{"compound": "SrAl6HfO12", "space_group": "C2", "system": "neutral O vacancy (site 2 of 6), 40-atom cell, from the pure elements", "method": "vdW-DF2", "remark": "doubtful: it includes the strain energy of another functional's geometry", "formation energy [eV]": 6.50}
{"compound": "ordered Cd0.5Zn0.5O(1 0 0) surface", "space_group": "Pna2_1", "system": "11.8 Å thick film", "method": "HISS", "theoretical band gap [eV]": 2.50}
{"compound": "HfPdAgIn(1 1 0) surface", "space_group": "F-43m", "system": "11.6 Å thick film", "method": "DFT-HSE06", "work function [eV]": 4.28}
{"compound": "BaLa5Sb6(0 1 0) surface", "space_group": "C2/m", "system": "6.9 Å thick film", "method": "BLYP", "density of states within about 0.2 eV of the Fermi level [states/eV per atom]": 0.794}